Calculated properties

With HSE06, we obtain for an added F atom (bonded to 2 Si at 1.78 to 1.81 Å with an angle of 157°; at the Si0.75Ge0.25/SiO2 interface at the channel's upper face) at an O vacancy with added F (charge +1; at the Si0.75Ge0.25/SiO2 interface at the channel's upper face) in a stack of HfO2/SiO2/strained-Si0.75Ge0.25(001) stack (Si in-plane lattice parameter) (remark: one small model of the interface; the alloy is an ordered stand-in) a ground-state IAO charge of F of -0.47 e.
With HSE06, we obtain for an added F atom (bonded to 1 Ge at 1.77 Å; 0.8 Å into the amorphous Al2O3 from the interface) at a Ge dangling bond (backed by three Ge) with added F (charge 0; 0.4 Å into the amorphous Al2O3 from the interface) in a stack of Al2O3/Ge(001) stack (remark: one small model of the interface; the defect has rebonded away from its first site) a ground-state IAO charge of F of -0.50 e.